Computed values

crystal & system & theory & remark & result \\
\hline
clean Ir(111) & band of the C-H stretch of CH3 bonded to N (mixed with the antisymmetric C-H stretch of CH3 bonded to N; the higher in wavenumber of 2 such; 3 modes per cell) at the reacting site after the step Ti(NMe2)4 → Ti(NMe2)3* + NMe2*, computational cell 1.0 nm² in area & r2SCAN+rVV10 & not checked against measurements; the product may have lower forms & infrared intensity per cell for polarization perpendicular to the surface 58 km/mol \\
Si(001)-(2×1) surface terminated with hydrogen except at the reaction site & band of the wag of NH2 bonded to Ge (mixed with the Ge-N stretch of NH2 bonded to Ge; one mode per cell) at the reacting site after the step NH3(g) → NH2* + H* (at the two atoms of one dimer (bare Ge and bare Ge)), computational cell 2.4 nm² in area & GGA-PBEsol & not checked against measurements; the product may have lower forms; rough, from few k-points & infrared intensity per cell, sum of the two in-plane polarizations 54 km/mol \\
α-cristobalite SiO$_{2}$(101) with a single-silanol density of 4.9 nm⁻² & band of the O-H stretch of weakly hydrogen-bonded OH bonded to Hf and Si (one mode per cell) at the reacting site after the step Ta-O-H* + HfCl4 → Ta-O-HfCl3* + HCl (earlier: TaCl5 binds at O-H and loses Cl as HCl, then H2O replaces the grafted group's Cl with OH, releasing HCl (four times)), computational cell 1.6 nm² in area & rev-vdW-DF2 & not checked against measurements; the product may have lower forms & infrared intensity per cell for polarization perpendicular to the surface 79 km/mol \\
β-Si$_{3}$N$_{4}$(0001) (NH$_{2}$: 6.0 nm⁻², NH: 6.0 nm⁻²) & band of the wag of NH2 bonded to Hf and Si (one mode per cell) at the reacting site after the step N-H* + Hf(NMe2)4 → N-Hf(NMe2)3* + HNMe2, computational cell 1.5 nm² in area & GGA-PBEsol & not checked against measurements; the product may have lower forms & infrared intensity per cell for polarization perpendicular to the surface 23 km/mol \\
amorphous InGaZnO$_{4}$ with a surface OH density of 6.9 nm⁻² & band of the umbrella of SiH3 bonded to O (mixed with the antisymmetric deformation of SiH3 bonded to O; one mode per cell) at the reacting site after the step O-H* + SiH3(NiPr2) → O-SiH3* + HNiPr2, computational cell 1.2 nm² in area & GGA-PBEsol & not checked against measurements; one small patch, and a learned potential made the glass; the product may have lower forms; rough, from few k-points & infrared intensity per cell, sum of the two in-plane polarizations 68 km/mol \\
clean Mo(110) & band of the C-C stretch of CH3 bonded to C (mixed with the C-C stretch of C bonded to three C and Ru; the lower in wavenumber of 2 such; one mode per cell) at the reacting site after the step Ru(dmbd)(CO)3 → Ru(dmbd)(CO)2* + CO* (dmbd = 2,3-dimethylbutadiene), computational cell 1.1 nm² in area & GGA-PBEsol & not checked against measurements; the product may have lower forms & infrared intensity per cell for polarization perpendicular to the surface 1.9 km/mol \\
hydroxylated hexagonal La$_{2}$O$_{3}$(0001) surface with 10.0 OH/nm² & band of the bend of OH bonded to three La (mixed with the bend of OH bonded to two La; the 2nd highest in wavenumber of 4 such; one mode per cell) at the reacting site before the step O-H* + HfCl4 → O-HfCl3* + HCl, computational cell 1.2 nm² in area & GGA-PBEsol & not checked against measurements; one of several forms of this termination & infrared intensity per cell for polarization perpendicular to the surface 0.2 km/mol \\
otherwise H-terminated Ge(110) & band of the Si-H stretch of SiH3 bonded to Si (2 modes per cell) at the reacting site after the step Si2H6(g) → Si2H5* + H* (at two bonded surface atoms (bare Ge and bare Ge)), computational cell 1.4 nm² in area & r2SCAN+rVV10 & not checked against measurements; the product may have lower forms & infrared intensity per cell for polarization perpendicular to the surface 65 km/mol \\